DFT results

Cu2GaAl3 (P-4m2) by G0W0 from r²SCAN => G0W0 electron lifetime at 2 eV 16.3 fs, G0W0 electron inelastic mean free path at 2 eV 16.6 nm, G0W0 electron inelastic mean free path at 5 eV 3.5 nm, hot-hole lifetime at 2 eV (G0W0) 9.0 fs, inelastic scattering length of holes at 2 eV in the G0W0 approximation 8.1 nm